First-principles data

| crystal | system | theory | remark | ⁷¹Ga quadrupolar coupling constant C_Q [MHz] |
|---|---|---|---|---|
| amorphous InGaZnO4 quenched at 270 K/ps | Ga atom (bonded to 4 O; 3.65 Å from the defect) at interstitial H (charge +1; as a hydroxyl; nearest metals Ga at 2.3 Å, Zn at 2.5 Å, Zn at 2.7 Å, In at 2.8 Å and In at 3.5 Å) | LAK on r²SCAN geometries | such values missed their lab check; a learned potential made the glass; includes a lasting rearrangement of the glass | 10.5 |